Computed values

At the GGA-PBEsol level, the Mg(Ag) defect in palladium silver silicide (Pd₅AgSi) (space group P4/mmm, No. 123) (1 in 4) shows a DOS near E_F (about ±0.4 eV) of 0.559 states/eV per atom.
According to HSE, neutral antisite vanadium on the Zr sublattice in ZrV₄W intermetallic (space group F4̄3m, No. 216) (24-atom cell) has a DOS near E_F (about ±0.4 eV) of 0.802 states/eV per atom.
At the SCAN+rVV10 level, the (100) surface of HgS (space group Pmmn) (6.3 Å film) shows a CBM depth below vacuum of 5.03 eV.
At the TASK level, the (100) surface of copper nickel oxide (CuNiO₂) (space group C2/m, No. 12) (4.8 Å film) shows a DOS near E_F (about ±0.2 eV) of 0.348 states/eV per atom, a spin polarization ratio near the Fermi energy of -34.48 % and a maximum local spin moment of 1.575 Bohr magnetons.
According to HSE, the neutral V(Zn) defect (site 2 of 5) in cadmium zinc oxide (CdZn₅O₆) (space group Cm, No. 8) (24-atom cell) has a calculated widest band gap in the vicinity of the Fermi level of 1.306 eV, a calculated energy of the lowest unoccupied state relative to the highest occupied state of 0.092 eV, a total spin moment per cell of 2 Bohr magnetons and a maximum local spin moment of 0.499 Bohr magnetons.
At the HSE level, the neutral Bᵢ defect in YCo₃Cu₂ intermetallic (space group P6/mmm, No. 191) (36-atom cell) shows a DOS near E_F (about ±0.4 eV) of 0.269 states/eV per atom, a spin polarization ratio near the Fermi energy of 13.46 %, a total spin moment per cell of 26.43 Bohr magnetons and a maximum local spin moment of 1.905 Bohr magnetons.
According to GGA-PBEsol, the Ga₃N₂P(112̄0) surface (space group P3m1, No. 156) (5.1 Å film) has an E_surf of 0.99 J/m².
According to HISS, the (110) surface of TiRh₄Al₅ intermetallic (space group P4/mmm, No. 123) (6.3 Å film) has a DOS near E_F (about ±0.2 eV) of 0.449 states/eV per atom.
According to r²SCAN, the (110) surface of Zr₅Zn intermetallic (space group P4/mmm, No. 123) (4.5 Å film) has a work function of 4.01 eV.
According to r2SCAN+SOC, the Sc(Hf) defect in hafnium germanide (HfGe₂) (space group P3₂12, No. 153) (1 in 9) has a DOS near E_F (about ±0.4 eV) of 0.376 states/eV per atom.
At the GGA-PBEsol level, barium titanium oxide (BaTiO₃) (space group P2₁/m, No. 11) shows a calculated widest band gap in the vicinity of the Fermi level of 3.754 eV and a calculated energy of the lowest unoccupied state relative to the highest occupied state of 3.754 eV. Measurements on BaTiO3 (perovskite, P4mm) find a band gap of 3.3 eV (approximate).
According to vdW-DF-cx, the (010) surface of Bi3SbTe2 (space group C2/c) (7.0 Å film) (remark: doubtful: it includes the strain energy of another functional's geometry) has an E_surf of 0.53 J/m².